1. wurtzite carborundum, initially wurtzite: vdW-DF-cx (remark: doubtful: it includes the strain energy of another functional's geometry) energy relative to the R3m structure 5.18 meV/atom